We ran RPBE on rescaled rev-vdW-DF2 geometries on one Zr dopant at a first-layer Ru lattice site of the Ru(0001) slab (remark: the same calculation in rev-vdW-DF2 missed its lab check on pure metals) and found that its substitution energy of Zr for Ru relative to bulk Zr and bulk Ru is -1.43 eV and its ΔE_seg (this site minus the equivalent site at 4.2 Å depth) is -1.21 eV.

When Ru in place of one Si atom in the top plane of the Si-terminated tetragonal WSi2(112) surface (Ru relaxes off the site) is calculated with rev-vdW-DF2 (remark: this method missed its lab check on pure metals), the substitution energy of Ru for Si relative to bulk Ru and bulk Si is 1.28 eV and the ΔE_seg (this site minus the equivalent site at 4.4 Å depth) is -1.11 eV.